First-principles data

Within DFT (PBEsol), Ti₃Ir₂ZnGaAl₂ [Amm2] (remark: without LO-TO splitting) is found to have a highest-frequency Γ mode without LO–TO splitting of 353 cm⁻¹.
Within OFR2, Ti₃Mo₂Cu [P4/mmm] is found to have a ΔH_f of -0.1 eV per atom.
V₆Mo₃MnCr₂ [Cmmm] was studied in AM05, where its average DOS within approximately ±0.4 eV of the Fermi level equals 0.794 states/eV per atom.
FeRhNi4 [Amm2] was studied in DFT (PBEsol), where its ΔH_f equals 0.0 eV per atom.
RaCaSe2 [R-3m] was studied in SOGGA, where its harmonic mean of the directional hole effective masses equals 0.386 m₀, its Hill-averaged shear modulus G_H equals 24.62 GPa, its Young's modulus (Voigt–Reuss–Hill average) equals 62.18 GPa, its single-crystal elastic constant C11 equals 70.88 GPa and its single-crystal elastic constant C12 equals 24.74 GPa.
Within DFT (PBEsol), NaSnH [P2₁/m] is found to have a frequency of the lowest Γ-point optical mode (negative values denote imaginary frequencies) of 83.29 cm⁻¹.
HfNi₂Si₂ [I4/mmm] was studied in DFT (PBEsol), where its average DOS within approximately ±0.2 eV of the Fermi level equals 0.530 states/eV per atom.
Within TPSS, beta-cristobalite SiO₂ [I4̄2d] (+4.5% shear, axes [110] and [001]) is found to have a ΔE vs. the undeformed cell of 2.730 meV atom⁻¹ and a τ of 1.346 GPa.